DFT results

compound & case & functional & remark & ¹¹⁵In quadrupolar coupling constant C_Q [MHz] \\
\hline
low-density amorphous InGaZnO4 (4.75 g/cm³) & In atom (bonded to 6 O at 2.10 to 2.31 Å), quenched sample no. 6, free of defects & r²SCAN with semicore states & such values missed their lab check, which had only other elements; a learned potential made the glass & -236 \\